Compound	System	Theory	Remark	Initial-state O 1s core-level binding energy shift relative to the O average in the defect-free film [eV]	Defect-induced initial-state shift in the O 1s binding energy of the same atom [eV]
low-density amorphous InGaZnO4 (5.53 g/cm³)	O atom (bonded to 2 In and 1 Zn; 2.79 Å from the defect) at interstitial H (charge -1; as H on metal; nearest metals Ga at 1.7 Å, Zn at 1.8 Å, Zn at 2.1 Å, Zn at 3.3 Å and Ga at 3.7 Å)	r2SCAN	not checked against measurements; a learned potential made the glass; usually not the lowest form at this charge; includes a lasting rearrangement of the glass; without the cell's charged background, about 0.2 eV higher per unit of positive charge; with the core hole its sign may differ	-0.40	-0.27